Calculated properties

Within HSE06+D3(BJ), TiSnS3Se (P3m1) (under +1.6% of biaxial strain in the (0001) plane) is found to have a computed widest gap near the Fermi level of 0.751 eV and a computed gap between filled and empty levels of 0.751 eV.

Within HSE, rhombohedral Ga₅NP₄ (R3m) is found to have a computed widest gap near the Fermi level of 0.235 eV and a computed gap between filled and empty levels of 0.235 eV.